Compound; Symmetry; System; Method; Minimum Y–Y separation [Å]
tetragonal YCd7Se8; #123; far pair; r²SCAN; 5.722
YMg7C8N16; P2/m; far pair; r²SCAN; 6.118
Sr9YAg4Zn2; P1; close pair; r²SCAN; 3.534